First-principles data

We ran r²SCAN+rVV10 on trimethylaluminum (TMA) adsorbed on clean Pt(111) (molecular adsorbate, areal density 0.94 nm⁻²) (remark: at best metastable, as a reacted form is lower in r2SCAN+rVV10) and found that its deformation energy of the surface is 0.07 eV, its deformation energy of the adsorbate is 1.76 eV, its interaction energy of the deformed adsorbate and surface is -2.52 eV and its nonlocal dispersion term of the adsorption energy is -0.43 eV. When the second intermediate species formed as HF splits the silicon–oxygen bond of Si(OSiH₃)(OH)₂-OSiH₃ (a cluster mimicking SiO₂) in aqueous solution (3 further explicit waters, etchant at 1 mol/L, associative path; at this point: adduct) is calculated with B3LYP-D4/C-PCM, the Si-O distance (bond to the leaving group) is 1.878 Å, the Si-F distance (new bond) is 1.703 Å and the angle between the new bond and the bond to the leaving group is 179 degrees.